Calculated properties

Calculations on In₂Sc₆CN (space group Fm-3m, cubic) with LDA (remark: doubtful: it includes the strain energy of another functional's geometry) yield a ΔH_mix relative to Sc₃InN (Pm-3m) and Sc₃InC (Pm-3m) of -8.675 meV atom⁻¹.